First-principles data

Bi2 Sn1 Ti6 (space group P-62m)
functional: r²SCAN
states at Fermi level with spin-orbit coupling: 0.39 per eV per atom

C22H28K2O14 (space group P-1)
functional: r²SCAN + spin-orbit coupling
r2SCAN gap with the coupling: 2.97 eV

C7H6BrCl (space group Pna21)
functional: r²SCAN+rVV10
electrons per atom (filled shells, C 2p): 3.1
electrons per atom (filled shells, H 1s): 0.7
band centre from the valence band top (filled shells, H 1s): -5.86 eV
electrons per atom (filled shells, Br 4p): 5.1
band centre from the valence band top (filled shells, Br 4p): -2.35 eV
electrons per atom (filled shells, Cl 3p): 5.2

Ni1 O5 Ra1 Y2 (space group Immm)
functional: r²SCAN+U
volume: 14.0 Å³ per atom